Computed values

- body-centered cubic Ag: r²SCAN (remark: doubtful) ⟨d_NN⟩ 2.832 Å
- intermetallic Hf2Ga in I4/mcm: r²SCAN ⟨d_NN⟩ 2.774 Å, a-axis lattice constant 6.662 Å, unit-cell parameter c 5.265 Å, average distance between Ga and its 10 nearest neighbours 2.803 Å [measured: a = 6.686, c = 5.295 Å (Al2Cu type)]
- hafnium carbide Hf4C in Pm-3m: r²SCAN (remark: doubtful) ⟨d_NN⟩ 2.462 Å
- intermetallic Cr4CoRh in Pmma, SL with (m, n) = (2, 2): r²SCAN (remark: doubtful) ⟨d_NN⟩ 2.435 Å, a-axis lattice constant 4.672 Å, b 4.644 Å, unit-cell parameter c 6.570 Å, average distance between Rh and its 16 nearest neighbours 2.768 Å
- Mn2FeIr2CoAlGa in P-4m2, SL with (m, n) = (2, 2): r²SCAN (remark: doubtful: the cell's symmetry or starting geometry may have kept it from a lower structure) ⟨d_NN⟩ 2.569 Å, a-axis lattice constant 4.266 Å, unit-cell parameter c 11.61 Å
- zinc gallium sulfide ZnGa2S4 in P-42m: HSE (remark: doubtful: two programs disagree under PBEsol) ⟨d_NN⟩ 2.301 Å